Crystal; Space group; Method; Calculated E_gap [eV]
SrCO3; Cmcm; DD-RSH-CAM with spin-orbit coupling; 8.79